compound & symmetry & system & functional & remark & conduction band minimum below the vacuum level [eV] & experiment \\
\hline
Li3PS2Se2 & No. 42 & (110) face, slab thickness = 11.6 Å & HSE06@PBE & doubtful: the step to a band edge, which was taken from another method's bands, may not hold here & 3.37 & - \\
RbO & No. 71 & (100) face, slab thickness = 4.2 Å & r2SCAN & - & 0.54 & - \\
wurtzite indium mononitride & - & (11-20) face, slab thickness = 8.8 Å & RPBE & - & 4.70 & InN (P63mc): electron affinity 5.8 eV (approximate value) \\
SrKCO3F & No. 187 & (11-20) face, slab thickness = 13.1 Å & PBE+D3(BJ) & - & 1.80 & - \\
Pb3S2Se & P-3m1 & (11-20) surface, 4.2 Å film & LAK & - & 2.93 & - \\
HfO2 & - & sheet & LDA & - & 3.46 & - \\
rutile (titanium(IV) oxide) & - & (001) face, slab thickness = 4.4 Å & HSE06 & - & 3.33 & TiO2 (rutile, P42/mnm): electron affinity 3.9 eV (approximate) \\
Zn2MgCd3O6 & No. 157 & (10-10) face, slab thickness = 15.2 Å & r2SCAN+D4 & - & 4.68 & - \\
PtSnS2Se2 & No. 6 & freestanding sheet, 2-layer stack & HSE06@PBE & doubtful & 4.34 & - \\
Cs3BrI2 & Cmmm & (100) surface, 6.3 Å film & PBEsol & - & 1.46 & - \\
ordered Ga0.5Al0.5N & No. 156 & (11-20) face, slab thickness = 4.7 Å & RPBE & - & 3.59 & - \\
InAlS3 & R3c & (11-20) surface, 6.4 Å film & PBE & - & 4.94 & - \\
Li2AgSb & Cmcm & (100) surface, 4.0 Å film & revPBE+D3(BJ) & - & 2.63 & - \\
lutetium disilicate (Lu2Si2O7) & No. 12 & (110) face, slab thickness = 10.6 Å & PBE & - & 2.42 & - \\
ordered Sb2Se0.5Te2.5 & No. 10 & freestanding sheet, 2-layer stack & HSEsol & - & 4.47 & - \\
ordered Mg0.6Zn0.4O & No. 139 & (110) face, slab thickness = 6.4 Å & WC & - & 2.59 & - \\
Al2InP3 & No. 36 & (100) face, slab thickness = 6.0 Å & HSE06@PBE & - & 4.24 & - \\
rhombohedral Al4C3 & R-3m & (11-20) surface, 5.0 Å film & B3LYP & - & 3.71 & - \\
Ti2N2O & No. 9 & (010) face, slab thickness = 7.7 Å & LDA & - & 5.01 & - \\
rock-salt magnesium telluride & - & (001) face, slab thickness = 17.9 Å & PBE+D3 & - & 4.33 & - \\
ordered GaTe0.5Se0.5 & No. 156 & freestanding sheet, number of layers: 1 & r2SCAN+D3(BJ) & doubtful & 4.03 & - \\
Al2GaPAs2 & No. 156 & (11-20) face, slab thickness = 4.0 Å & PBEsol & - & 3.79 & - \\
quartz (silicon(IV) oxide) & No. 154 & (0001) face, slab thickness = 7.3 Å & WC & - & 4.30 & SiO2 (phase not stated): electron affinity 0.9 eV \\
SnPtSe4 & - & sheet & rev-vdW-DF2 & - & 4.86 & - \\